Calculated properties

At the DFT-r2SCAN level, Cr on Au's site in AuAl2 (space group Fm-3m) (rich limits set by the pure elements or spontaneous vacancies, ignoring other compounds) (remark: not checked against measurements) shows a heat of solution of bulk chromium at the Au-rich limit of 2.83 eV and a heat of solution of bulk chromium at the Al-rich limit of 1.37 eV. At the PBEsol on r2SCAN geometries level, Re on W's site in WN (space group Pm-3m) (remark: not checked against measurements) shows a dissolution energy of Re with elemental bulk Re and W as reference states of 0.73 eV. According to PBEsol on r2SCAN geometries, an added Pt atom in a-TaN (inserted into the largest voids, then relaxed, average over sites) (remark: not checked against measurements; a learned potential made the glass; an estimate, as the glass settled further at some sites) has a solution energy referenced to bulk Pt of 0.40 eV. At the DFT-r2SCAN level, the Fᵢ defect in tetragonal TiTaN₂ (space group No. 141) (most stable site, F next to 1 Ti and 2 Ta and 4 N, host N displaced off the lattice sites, F taken from HF with release of H2) (remark: not checked against measurements; the real crystal is probably full of vacancies, unlike this ideal one) shows a heat of solution without zero-point correction of 3.92 eV and a dissolution energy including zero-point vibrational energy of 3.88 eV.